crystal  space group  case  theory  density of states within about 0.2 eV of the Fermi level [states/eV per atom]  mean Fermi velocity [10⁵ m/s]  energy relative to the unstrained cell [meV/atom]  mean in-plane stress, positive in tension [GPa]
MgHfPd2  Fm-3m  +1% biaxial strain in the (111) plane  LAK  0.544  6.406  2.241  1.938